First-principles data

- tantalum disilicide in P6_222, No. 180, tungsten-on-silicon substitution (W_Si): PBEsol on r2SCAN geometries (remark: not checked against measurements) dissolution energy of W with elemental bulk W and Si as reference states 2.72 eV
- Ni interstitial in a-CaMgSi2O6, charge +2, Fermi level at mid-gap, mean over cells' lowest sites: r²SCAN (remark: not checked against measurements; a learned potential made the glass) solution energy relative to bulk Ni 1.53 eV, solution energy relative to an isolated Ni atom -3.06 eV
- TiTaN2 in I4_1/amd, No. 141, ruthenium-on-titanium substitution (Ru_Ti), an ordered alloy: optB86b-vdW on r2SCAN geometries (remark: not checked against measurements) dissolution energy of Ru with elemental bulk Ru and Ti as reference states 4.94 eV
- nickel in Fm-3m, No. 225, nitrogen interstitial defect (N_i), ferromagnetic, most stable site, N next to 6 Ni, N taken from NH3 with release of H2: RPBE (remark: this method missed its lab check on heats of solution) solution energy E_sol excluding zero-point energy 1.94 eV, solution energy E_sol including zero-point energy 1.54 eV
- copper dialuminide in I4/mcm, No. 140, gold-on-copper substitution (Au_Cu): optB86b-vdW on r2SCAN geometries (remark: not checked against measurements) dissolution energy of Au with elemental bulk Au and Cu as reference states -0.14 eV
- Ga interstitial in a-Si3N4, charge +3, Fermi level at mid-gap, mean over cells' lowest sites: HSE06 on r2SCAN geometries (remark: not checked against measurements; a learned potential made the glass; the guest binds to a flaw of the glass in some cells) solution energy relative to an isolated Ga atom -0.14 eV
- tungsten mononitride in Pm-3m, No. 221, silver-on-tungsten substitution (Ag_W): RPBE on r2SCAN geometries (remark: not checked against measurements) dissolution energy of Ag with elemental bulk Ag and W as reference states 4.47 eV
- vanadium in Im-3m, No. 229, carbon interstitial defect (C_i), most stable site, C next to 6 V, C taken from CH4 with release of H2: PBEsol on rescaled r2SCAN geometries (remark: the same calculation in r2SCAN missed its lab check on heats of solution; run without spin, though r2SCAN would give the crystal moments) solution energy E_sol excluding zero-point energy 0.25 eV, solution energy including r2SCAN zero-point energy -0.28 eV
- titanium trialuminide in I4/mmm, No. 139, hafnium-on-titanium substitution (Hf_Ti): r²SCAN (remark: not checked against measurements) dissolution energy of Hf with elemental bulk Hf and Ti as reference states 0.14 eV
- titanium disilicide in Fddd, No. 70, germanium-on-silicon substitution (Ge_Si), rich limits set by the pure elements or spontaneous vacancies, ignoring other compounds: PBEsol on r2SCAN geometries (remark: not checked against measurements) defect formation energy of dissolved Ge, Ti-rich chemical potentials, bulk Ge reference -0.68 eV, defect formation energy of dissolved Ge, Si-rich chemical potentials, bulk Ge reference 0.32 eV
- a-SiO2, one H2O molecule, at one cell's lowest site, centred 1.93 Å from the nearest atom of the undisturbed glass, closest contact H to O 1.65 Å: r2SCAN on r2SCAN+rVV10 geometries (remark: not checked against measurements; a learned potential made the glass) E_sol (vs. free gas, < 0 if bound) -0.32 eV
- Ti5Si3 in P63/mcm, interstitial Ag: r²SCAN (remark: not checked against measurements; it pushes an atom of Si off its site) solution energy of Ag relative to bulk Ag 2.58 eV
- an extra Sn atom in hydrogenated amorphous silicon nitride (SiN:H) with 20% H, charge +1, Fermi level at mid-gap, mean over cells' lowest sites: PBEsol on r2SCAN geometries (remark: not checked against measurements; the glass is a bond-switching model; the guest binds to a flaw of the glass in some cells) solution energy relative to bulk Sn 2.26 eV, solution energy relative to an isolated Sn atom -1.31 eV
- amorphous hydrogenated carbon (a-C:H) containing 36 at.% hydrogen (C96H54 model), one CO2 molecule, at one cell's lowest site, centred 2.69 Å from the nearest atom of the undisturbed glass, closest contact O to H 2.46 Å: PBE0-D3(BJ) on r2SCAN+rVV10 geometries (remark: not checked against measurements; the glass is a bond-switching model; for the intact gas, which may also react with the glass) E_sol (vs. free gas, < 0 if bound) -0.38 eV
- organosilicate glass (SiCOH) with CH2 as a quarter of its bridges (modelled as Si32C16O48H32), one Cl2 molecule, at one cell's lowest site, centred 2.85 Å from the nearest atom of the undisturbed glass, closest contact Cl to H 2.42 Å: rev-vdW-DF2 on r2SCAN+rVV10 geometries (remark: not checked against measurements; the glass is a bond-switching model; for the intact gas, which may also react with the glass) E_sol (vs. free gas, < 0 if bound) -0.56 eV
- tungsten disilicide in I4/mmm, No. 139, sodium interstitial defect (Na_i): optB86b-vdW on r2SCAN geometries (remark: not checked against measurements; may not be converged with the cell's size; it pushes an atom of Si off its site) solution energy of Na relative to bulk Na 7.77 eV
- interstitial Mo in fluorinated silica glass (SiOF) containing 7% F, charge +2, Fermi level at mid-gap, mean over cells' lowest sites: r2SCAN+rVV10 on r2SCAN geometries (remark: not checked against measurements; the glass is a bond-switching model) solution energy relative to bulk Mo 5.23 eV, solution energy relative to an isolated Mo atom -0.76 eV
- Ti2AlC in P6_3/mmc, No. 194, silver-on-aluminum substitution (Ag_Al): optB86b-vdW on r2SCAN geometries (remark: not checked against measurements) dissolution energy of Ag with elemental bulk Ag and Al as reference states 1.29 eV
- CoSi2 in Fm-3m, Sn on Si's site, rich limits set by the pure elements or spontaneous vacancies, ignoring other compounds: PBEsol on r2SCAN geometries (remark: not checked against measurements) defect formation energy of dissolved Sn, Co-rich chemical potentials, bulk Sn reference 0.92 eV, defect formation energy of dissolved Sn, Si-rich chemical potentials, bulk Sn reference 1.79 eV
- Ag interstitial in a-Ru37Ta37N26, relaxed from the largest voids, mean over sites: r²SCAN (remark: not checked against measurements; a learned potential made the glass) solution energy relative to bulk Ag 2.36 eV
- a-HfO2, one H2 molecule, at one cell's lowest site, centred 2.18 Å from the nearest atom of the undisturbed glass, closest contact H to O 1.97 Å: rev-vdW-DF2 on r2SCAN+rVV10 geometries (remark: not checked against measurements; a learned potential made the glass; for the intact gas, which may also react with the glass) E_sol (vs. free gas, < 0 if bound) 0.21 eV
- ScAl in Pm-3m, No. 221, fluorine trapped by the aluminum vacancy, F next to 1 Al and 4 Sc, including the vacancy's formation, F taken from HF with release of H2, removed Al referred to the pure element: PBEsol on rescaled r2SCAN geometries (remark: not checked against measurements) solution energy E_sol excluding zero-point energy 0.14 eV, solution energy including r2SCAN zero-point energy 0.07 eV
- an extra Na atom in amorphous AlN, charge +1, Fermi level at mid-gap, mean over cells' lowest sites: DD-PBE0 on r2SCAN geometries (remark: not checked against measurements; a learned potential made the glass; the glass settled further in some cells) solution energy relative to an isolated Na atom -0.97 eV
- Ta in P42/mnm, Ru on Ta's site, the lowest of the inequivalent sites: r²SCAN (remark: not checked against measurements) solution energy of Ru relative to bulk Ru -1.08 eV